Crystal; Symmetry; Case; Method; Remark; Result
tetragonal WCs2ClBr5; I4mm; potassium replacing cesium, 1 in 8; r²SCAN+SOC; -; near-Fermi-level density of states (DOS, window half-width ≈ 0.4 eV) 0.672 states/eV per atom
rhombohedral RuSr3O6; R-3; neutral strontium vacancy defect, 40-atom cell; DFT-PBEsol; -; "near-Fermi-level density of states (DOS, window half-width ≈ 0.4 eV) 0.452 states/eV per atom; electron spin polarization in an energy window around EF 64.24 %; net μ_spin per cell 6 μB; largest on-site spin moment 0.882 μB"
monoclinic Sc10Sb5As3Se2; Pm; -; DFT (LDA); -; near-Fermi-level density of states (DOS, window half-width ≈ 0.4 eV) 0.328 states/eV per atom
orthorhombic CuAuBa2; Pmc21; -; DFT-r2SCAN; -; near-Fermi-level density of states (DOS, window half-width ≈ 0.4 eV) 0.657 states/eV per atom
NbAuAl; P63/mmc; neutral Au vacancy, 36-atom cell; DFT-r2SCAN; -; near-Fermi-level density of states (DOS, window half-width ≈ 0.4 eV) 0.673 states/eV per atom
trigonal ZrPt3TeSe7; P3m1; phosphorus replacing selenium (site 7 of 7), 1 in 21; r²SCAN+D3(BJ); doubtful: the average over energy may be far from the value at the Fermi level itself, and can even change the other way; near-Fermi-level density of states (DOS, window half-width ≈ 0.4 eV) 0.168 states/eV per atom
rhombohedral Au3O2; R-3m; -; DFT-r2SCAN; -; near-Fermi-level density of states (DOS, window half-width ≈ 0.4 eV) 0.410 states/eV per atom
trigonal Sn2FeSr2BaO9; P-3m1; -; DFT-r2SCAN; -; "near-Fermi-level density of states (DOS, window half-width ≈ 0.4 eV) 0.091 states/eV per atom; electron spin polarization in an energy window around EF 98.04 %; largest on-site spin moment 3.436 μB"